DFT results

A Ga atom (bonded to 4 O; 3.19 Å from the defect) at an O vacancy holding two H (charge 0; as two H on metals; the missing O was bonded to 1 In and 2 Ga; nearest metals Ga at 2.0 Å, Ga at 2.2 Å, In at 2.3 Å, Ga at 2.8 Å and Ga at 3.5 Å) in amorphous In-Ga oxide (In:Ga = 1:2) was studied in LAK on r²SCAN geometries (remark: such values missed their lab check; a learned potential made the glass; the sign means little, as η is near 1), where its quadrupole coupling C_Q of ⁷¹Ga equals 21.2 MHz. A Ga atom (with a share of the trapped electrons; neighbours O at 1.91, 1.94 and 1.95 Å; nearest metal Ga at 2.43 Å; 1.55 Å from the defect) at an O vacancy with one H 2.9 Å away (charge -1; as H on metal; the missing O was bonded to 4 Ga; the metals nearest to the vacant site are Ga at 1.4 Å, Ga at 1.5 Å, Ga at 2.4 Å, Ga at 3.5 Å and Ga at 3.8 Å) in amorphous In-Ga oxide (In:Ga = 1:5) was studied in HSE06 on r²SCAN geometries (remark: such values missed their lab check; a learned potential made the glass; metals trap two of the electrons, and in HSE06 such forms are almost never as stable as charge +1), where its quadrupole coupling C_Q of ⁷¹Ga equals -26.1 MHz and its field-gradient asymmetry η equals 0.07.